First-principles data

compound; symmetry; system; theory; remark; result
CsScUSe5; Cmcm; neutral Se monovacancy (VSe) (5-fold site), 32-atom supercell; DFT (r2SCAN); -; "density of states N(E) averaged over approximately EF ± 0.4 eV 0.262 states/eV per atom; spin polarisation in the vicinity of the Fermi level 99.38 %; M_tot per cell 7.999 Bohr magnetons; highest spin moment of any atom 2.094 Bohr magnetons"
In2Ga2S3Te; Pm; Pb-for-In substitution (PbIn) (6-fold site), 1 in every 8 substituted; PBEsol+D3(BJ); doubtful: it includes the strain energy of another functional's geometry; substitution energy E_sub 0.9 eV
Ti; P6/mmm; La substituting for Ti (14-fold site), 11.1% La; WC; -; density of states N(E) averaged over approximately EF ± 0.4 eV 1.423 states/eV per atom
Mg3Y3Cu2Ga; P31m; neutral Ga on the Mg site (GaMg), 27-atom host supercell, chemical potentials taken from the elemental phases; DFT (LDA); doubtful: it includes the strain energy of another functional's geometry; energy of formation -0.6 eV
Cs2AgIrCl6(110) surface; Fm-3m; 10.7 Å slab; optB88-vdW; -; WF 5.5 eV
CoCrP2(010) surface; Pmc21; 11.5 Å slab; DFT-PBEsol; -; total magnetic moment per atom 0.2 μ_B/atom
Sc2Fe3Ir; R-3m; neutral Ir on the Fe site (IrFe), 24-atom host supercell, chemical potentials taken from the elemental phases; hybrid DFT (HSE06); doubtful: it includes the strain energy of another functional's geometry; energy of formation -1.2 eV
Hf2Zr3TiIn2; Fmmm; -; DFT-PBEsol; -; E_form -0.2 eV/atom